DFT results

zinc-blende ZnS (space group F-43m), Sn on Zn's site, charge +2, atom: S with 1 Sn at 2.42 Å and 3 Zn at 2.44 Å, 2.4 Å from the defect
functional: r²SCAN ΔSCF
remark: such values missed their lab check, which had only other elements
ΔE_B(S 2p) relative to the perfect crystal: 1.43 eV
S 2p BE shift due to initial-state effects, relative to the perfect lattice: 1.61 eV
ΔE_B(S 2p) due to final-state effects (vs. the pristine host): -0.18 eV

4H-silicon carbide, defect pair of a S-for-C substitution and a Be-for-Si substitution, 4H polytype, charge 0, on the C site with 4 Si at 1.89 Å and the Si site with 4 C at 1.89 to 1.90 Å, atom: S with 1 Be at 2.12 Å and 3 Si at 2.16 to 2.17 Å, part of the defect
functional: PBEsol ΔSCF on r²SCAN geometries
remark: such values missed their lab check, which had only other elements
S 2p binding energy minus that of sulfur substituting for carbon in charge state +2: -1.26 eV

CuAu-type InGaAs₂, defect pair of a Zn-for-Ga substitution and a S-for-As substitution, In and Ga in alternate (001) planes (the real alloy is mostly random), charge 0, atom: S with 1 Ga at 2.45 Å, 1 Zn at 2.58 Å and 2 In at 2.62 Å, part of the defect
functional: PBEsol ΔSCF on r²SCAN geometries
remark: such values missed their lab check, which had only other elements; one k-point can split like atoms by about 0.3 eV
S 2p binding energy minus that of sulfur substituting for arsenic in charge state +1: -0.33 eV

a-HfO₂-coated WS₂ monolayer, S atom (bonded to 3 W at 2.36 to 2.37 Å; 3.2 Å from the defect's centre; 1.4 Å into the monolayer WS2 from the other interface) at an S vacancy (charge 0; 1.5 Å into the monolayer WS2 from the interface) in a stack
functional: PBEsol ΔSCF on HSE06+D3(BJ) geometries
remark: atoms' shifts narrowly missed their lab check; one small model of the interface
ΔBE (S 2p, same atom, with defect minus without): -0.11 eV
initial-state S 2p binding energy shift relative to the same atom in the defect-free structure: -0.13 eV
contribution of final-state screening to the sulfur 2p XPS shift compared with the same atom without the defect: 0.02 eV

a-Al₂O₃-coated MoS₂ monolayer, S atom (bonded to 3 Mo at 2.35 to 2.36 Å; 3.1 Å from the defect's centre; 1.5 Å into the monolayer MoS2 from the other interface) at an S vacancy (charge +1; spin moment 1 μB; 1.6 Å into the monolayer MoS2 from the interface) in a stack
functional: HSE06 ΔSCF on HSE06+D3(BJ) geometries
remark: atoms' shifts narrowly missed their lab check; one small model of the interface; the mean of any spin-split line; includes a move of the unpaired electrons, which photoemission may not show
S 2p XPS shift relative to the mean line of pristine monolayer MoS₂: 0.41 eV

wurtzite gallium nitride (space group No. 186), defect pair of a S-for-N substitution and a Cd-for-Ga substitution, charge 0, atom: S with 3 Ga at 2.22 to 2.23 Å and 1 Cd at 2.42 Å, part of the defect
functional: HSE06 ΔSCF on r²SCAN geometries
remark: such values missed their lab check, which had only other elements
S 2p binding energy minus that of sulfur substituting for nitrogen in charge state +1: -0.75 eV

monoclinic gallium oxide, defect pair of the Li interstitial and a S-for-O substitution, charge +1, on the O site with 3 Ga at 1.84 to 1.94 Å, atom: S with 3 Ga at 2.17 to 2.29 Å and 1 O at 2.81 Å, part of the defect
functional: r²SCAN ΔSCF
remark: such values missed their lab check, which had only other elements
S 2p binding energy minus that of sulfur substituting for oxygen in charge state 0: 0.34 eV
initial-state contribution to the S 2p core-level shift relative to substitutional S on the O site in charge state 0: 0.34 eV
final-state contribution to the S 2p core-level shift relative to S on the O site in charge state 0: 0.00 eV